First-principles data

1. N on O's site with added F near the interface of amorphous SiO2 on amorphous InGaZnO4, 1.3 Å into the amorphous InGaZnO4 from interface 1: TASK (remark: one site in one model; a metastable level in HSE06; the glass itself may hold the carrier; includes a wider rearrangement of the stack; an unsure charge correction; its depth differs with its charge; the same calculation in HSE06 missed its lab check) ε(+3/+2) − E_VBM, a-InGaZnO4 0.65 eV, ε(+2/+1) − E_VBM, a-InGaZnO4 2.08 eV, ε(+1/0) − E_VBM, a-InGaZnO4 2.16 eV
2. O-site N with added H close to the a-Al2O3/a-InGaZnO4 interface, a-InGaZnO4 side of interface 2, d = 6.6 Å: TASK (remark: one site in one model; the passivant doesn't stay bonded at the defect; includes a wider rearrangement of the stack; an unsure charge correction; its depth differs with its charge; the same calculation in HSE06 missed its lab check) ε(+6/0) − E_VBM, a-InGaZnO4 1.01 eV